First-principles data

PBE gives LaYRu3Ir (P-3m1) a density of 10.79 g/cm^3, a formation energy with respect to competing phases of 33 meV/atom, an energy of cohesion of 6.35 eV/atom and a DOS at the Fermi level of 0.92 per eV per atom.
r2SCAN gives Cs2Cu7Se6 (R32) a density of 5.98 g/cm^3, a formation energy with respect to competing phases of 16 meV/atom, an energy of cohesion of 3.42 eV/atom and a DOS at the Fermi level of 0.25 per eV per atom.
r2SCAN gives O8 P2 Zn3 (P-1, triclinic) a density of 4.41 g/cm^3, a formation energy with respect to competing phases of 14 meV/atom and an energy of cohesion of 4.70 eV/atom. In the lab, O8 P2 Zn3 (monoclinic, C2/c) shows a density of 3.83 g/cm³.
r2SCAN gives N4 Ti3 (C2/c, monoclinic) a density of 4.48 g/cm^3 and an energy of cohesion of 6.36 eV/atom.